Calculated properties

tetragonal Ir₂Rh₂Zn₂AlIn (space group P-42m, tetragonal) was studied in BEEF-vdW, where its computed energy band gap equals 0.00 eV.
Within DFT-HSE06, the (010) surface of Rb2CdSbH (space group P21/m) (7.1 Å film) is found to have a computed energy band gap of 1.51 eV.